First-principles data

| Formula | Space group | Theory | Directionally averaged Drude plasma energy [eV] |
|---|---|---|---|
| Nb4H3Se2S6 | P63/mmc | r2SCAN+rVV10, from the Fermi surface | 0.91 |
| Ba3Ga3Si | Imm2 | r2SCAN, from the Fermi surface | 1.57 |
| Hf4TiN4 | I4/m | r2SCAN, from the Fermi surface | 3.62 |
| MoB-type WB | - | r2SCAN, from the Fermi surface | 5.90 |
| tetragonal Pt2Si | - | r2SCAN, from the Fermi surface | 7.33 |
| HfOs2 | I41/amd | r2SCAN+rVV10, from the Fermi surface | 5.35 |
| Ta3GaC | Cmcm | r2SCAN, from the Fermi surface | 3.39 |
| Sc2Ni2Sn | P4/mbm | PBEsol, from the Fermi surface | 4.12 |
| Y2AgAl3 | Cm | r2SCAN, from the Fermi surface | 3.31 |
| V5Si3N | P63/mcm | r2SCAN, from the Fermi surface | 2.82 |
| NiRh2Se4 | C2/m | r2SCAN+rVV10, from the Fermi surface | 1.66 |
| Au3In | Pmmn | r2SCAN, from the Fermi surface | 8.12 |
| TiAl3-type HfGa3 | - | r2SCAN, from the Fermi surface | 5.52 |
| Zr2Zn2Al | I4/mmm | r2SCAN, from the Fermi surface | 4.25 |
| Ba4GaSn3 | Pmm2 | r2SCAN+rVV10, from the Fermi surface | 1.77 |
| Y2Ni3 | Cmce | r2SCAN, from the Fermi surface | 2.63 |
| Rh2SnSb | Pmc21 | r2SCAN, from the Fermi surface | 3.50 |
| MgP2 | C2/m | r2SCAN+rVV10, from the Fermi surface | 4.22 |
| Ca3Al2Ge2 | Immm | r2SCAN, from the Fermi surface | 2.61 |
| BaLaPb6 | P4/mmm | r2SCAN, from the Fermi surface | 5.59 |
| ZnSc4N3 | P63/mmc | r2SCAN, from the Fermi surface | 2.96 |
| Ca3Bi2O7 | Cmc21 | r2SCAN, from the Fermi surface | 2.10 |
| Sr3YIr8 | P-4m2 | r2SCAN, from the Fermi surface | 2.19 |
| AuBi2 | Pa-3 | r2SCAN+rVV10, from the Fermi surface | 4.94 |
| TaRu5 | P-62m | r2SCAN, from the Fermi surface | 4.93 |
| Sc4Ir7Si6 | Im-3m | r2SCAN, from the Fermi surface | 2.65 |
| TiAl3C3 | P63/mmc | r2SCAN, from the Fermi surface | 3.75 |
| V2MoRe | Fm-3m | r2SCAN, from the Fermi surface | 7.04 |
| BaNb4O6 | P4/mmm | r2SCAN, from the Fermi surface | 3.22 |
| TlPb3Se4 | Pm-3m | r2SCAN+rVV10, from the Fermi surface | 2.22 |
| Pd6Au3In | P21/m | r2SCAN, from the Fermi surface | 4.47 |
| Li2CuIn | F-43m | r2SCAN, from the Fermi surface | 7.73 |